Calculations on cleavage along a (0001) plane doped with Ta at Ru sites in hexagonal Ru (space group P63/mmc, no. 194) (tantalum sheet concentration 3.95/nm², equivalent to 1 in every 4 primitive planar cells, neutral supercell, split at an interlayer distance of 2.13 Å) with r2SCAN+rVV10 on r2SCAN geometries (remark: not checked against measurements) yield a W_sep(with Ta) − W_sep(pure) per Ta atom for rigid cleavage of -0.05 eV, an ideal cleavage strength (rigid separation, estimated at the opening where the r2SCAN stress peaks) of 41.4 GPa and a relative shift of the maximum traction from the pure-crystal value, estimated at the opening of maximum traction in r2SCAN of -1.4 %.